{"compound": "ordered KNaSi0.25Ge0.75As2", "space_group": "No. 5", "method": "LDA", "remark": "doubtful: it includes the strain energy of another functional's geometry", "formation energy [eV per atom]": -0.32}
{"compound": "HfPt3Se4Te4", "space_group": "P3m1", "method": "PET-MAD-S 1.6 (machine-learned potential)", "remark": "doubtful: it includes the strain energy of another functional's geometry", "formation energy [eV per atom]": -0.56}